{"compound": "TaSe2", "system": "sheet, on the lattice of TaS2", "method": "PBE", "mean distance to the nearest neighbour [Å]": 2.594, "height between the outermost atoms [Å]": 3.422, "mean distance from the Se site to its 3 nearest neighbours [Å]": 2.594}
{"compound": "CdHg2SeTe2", "space_group": "P3m1", "system": "+5.4% shear strain between [1-100] and [11-20]", "method": "PBE", "mean distance to the nearest neighbour [Å]": 2.783, "shortest distance from Hg to its first shell of neighbours [Å]": 2.719, "longest distance from Hg to its first shell of neighbours [Å]": 2.860}